First-principles data

DFT (r2SCAN) run on Sr2GaIrO6 (space group C2/m) finished: mass per unit volume = 7.43 g cm⁻³, E_compound − E_competing phases = 17 meV atom⁻¹, E_coh = 5.20 eV per atom, DOS at EF = 0.28 per eV per atom
DFT (r2SCAN) run on intermetallic Hf₃Zr (space group P6₃/mmc) finished: mass per unit volume = 11.49 g cm⁻³, E_compound − E_competing phases = 17 meV atom⁻¹, E_coh = 6.19 eV per atom, DOS at EF = 0.63 per eV per atom
DFT (r2SCAN) run on theta-Ni₂Si finished: mass per unit volume = 7.56 g cm⁻³, E_compound − E_competing phases = 50 meV atom⁻¹, E_coh = 5.14 eV per atom, DOS at EF = 0.56 per eV per atom; vs lab value: density = 7.88 g/cm³ (θ, hexagonal, X-ray)
r²SCAN+rVV10 run on CdBeS₂ (cadmium beryllium sulfide) (space group I4̄2d) finished: mass per unit volume = 4.09 g cm⁻³, E_compound − E_competing phases = 28 meV atom⁻¹, E_coh = 3.82 eV per atom
r²SCAN+rVV10 run on intermetallic Pt₂ZnGa (space group Fm3̄m) finished: mass per unit volume = 15.28 g cm⁻³, E_compound − E_competing phases = 99 meV atom⁻¹, E_coh = 4.80 eV per atom, DOS at EF = 0.38 per eV per atom
DFT (r2SCAN) run on KLaSe₂ (potassium lanthanum selenide) (space group R3̄m) finished: mass per unit volume = 4.30 g cm⁻³, E_compound − E_competing phases = -123 meV atom⁻¹, E_coh = 4.57 eV per atom
DFT (r2SCAN) run on K₂Nb₅O₉ (potassium niobium oxide) (space group P4/mmm) finished: mass per unit volume = 5.52 g cm⁻³, E_compound − E_competing phases = 12 meV atom⁻¹, E_coh = 6.28 eV per atom, DOS at EF = 0.23 per eV per atom
r²SCAN+rVV10 run on CdSbAs (space group R3m) finished: mass per unit volume = 6.95 g cm⁻³, E_compound − E_competing phases = 198 meV atom⁻¹, E_coh = 2.29 eV per atom, DOS at EF = 0.399 per eV per atom
DFT (r2SCAN) run on Sc₄GeN₃ (space group P6₃/mmc) finished: mass per unit volume = 4.59 g cm⁻³, E_compound − E_competing phases = 31 meV atom⁻¹, E_coh = 6.11 eV per atom, DOS at EF = 0.14 per eV per atom
DFT (r2SCAN) run on AlN (aluminum nitride) finished: mass per unit volume = 3.28 g cm⁻³, E_compound − E_competing phases = -1634 meV atom⁻¹, E_coh = 5.83 eV per atom; vs lab value: density = 3.26 g/cm³ (hexagonal, theoretical), cohesive energy = 267.8 kcal/mol, or 5.806 eV per atom
DFT (r2SCAN) run on TlV₃O₉ (thallium vanadium oxide) (space group C2/c) finished: mass per unit volume = 3.69 g cm⁻³, E_compound − E_competing phases = 10 meV atom⁻¹, E_coh = 5.36 eV per atom
vdW-DF3-opt2 run on SrRuB (strontium ruthenium boride) (space group P4/nmm) finished: mass per unit volume = 4.74 g cm⁻³, E_compound − E_competing phases = 4 meV atom⁻¹, DOS at EF = 0.62 per eV per atom
DFT (r2SCAN) run on Zr₃NiO (zirconium nickel oxide) (space group Cmcm) finished: mass per unit volume = 7.21 g cm⁻³, E_compound − E_competing phases = -25 meV atom⁻¹, E_coh = 6.31 eV per atom, DOS at EF = 0.63 per eV per atom
r²SCAN+rVV10 run on La6TcCo (space group P21/m) finished: mass per unit volume = 6.89 g cm⁻³, E_compound − E_competing phases = 27 meV atom⁻¹, E_coh = 4.63 eV per atom, DOS at EF = 0.83 per eV per atom
r²SCAN+rVV10 run on KNaPtTe₂ (potassium sodium platinum telluride) (space group Cmc2₁) finished: mass per unit volume = 5.78 g cm⁻³, E_compound − E_competing phases = 19 meV atom⁻¹, E_coh = 3.49 eV per atom
DFT (r2SCAN) run on ZrNbN (zirconium niobium nitride) (space group P4/nmm) finished: mass per unit volume = 7.58 g cm⁻³, E_compound − E_competing phases = 42 meV atom⁻¹, E_coh = 6.90 eV per atom, DOS at EF = 0.46 per eV per atom
DFT (r2SCAN) run on CaMg3O4 (space group Pm-3m) finished: mass per unit volume = 3.45 g cm⁻³, E_compound − E_competing phases = 154 meV atom⁻¹, E_coh = 5.20 eV per atom
DFT (r2SCAN) run on Na2PdH2 (space group I4/mmm) finished: mass per unit volume = 3.64 g cm⁻³, E_compound − E_competing phases = -37 meV atom⁻¹, E_coh = 2.51 eV per atom, DOS at EF = 0.07 per eV per atom
DFT (r2SCAN) run on intermetallic Ta₂Be (space group I4/mcm) finished: mass per unit volume = 13.92 g cm⁻³, E_compound − E_competing phases = -16 meV atom⁻¹, E_coh = 6.76 eV per atom, DOS at EF = 0.58 per eV per atom
DFT (r2SCAN) run on NbRu₃C (niobium ruthenium carbide) (space group Pm3̄m) finished: mass per unit volume = 10.36 g cm⁻³, E_compound − E_competing phases = 206 meV atom⁻¹, E_coh = 6.64 eV per atom, DOS at EF = 0.70 per eV per atom
r²SCAN+U run on MgV₄O₁₀ (magnesium vanadium oxide) (space group P1̄) finished: mass per unit volume = 3.40 g cm⁻³, E_compound − E_competing phases = 52 meV atom⁻¹
DFT (r2SCAN) run on Tb₂PbN (terbium lead nitride) (space group P6₃/mmc) finished: mass per unit volume = 10.43 g cm⁻³, E_compound − E_competing phases = 41 meV atom⁻¹, DOS at EF = 0.30 per eV per atom
r²SCAN+rVV10 run on Th₄SiBi₃ (space group P2/c) finished: mass per unit volume = 10.20 g cm⁻³, E_compound − E_competing phases = 5 meV atom⁻¹, E_coh = 5.53 eV per atom, DOS at EF = 0.43 per eV per atom
DFT (r2SCAN) run on Nd₃Ni₂Ge₂ (neodymium nickel germanide) (space group Pbcm) finished: mass per unit volume = 7.84 g cm⁻³, E_compound − E_competing phases = 59 meV atom⁻¹, DOS at EF = 0.61 per eV per atom